DFT results

1. Ba2AgCd4Al3 [#115]: LAK (remark: doubtful: it includes the strain energy of another functional's geometry) ΔHf -0.2 eV/atom
2. C12H12N2Se2 [P-1]: r2SCAN+D3(BJ) ΔHf 0.0 eV/atom
3. MgInAlTe4 [I-4]: hybrid DFT (HSE06) ΔHf -0.7 eV/atom
4. BaNa6Sb [R-3m]: DFT (LDA) (remark: doubtful: it includes the strain energy of another functional's geometry) ΔHf -0.1 eV/atom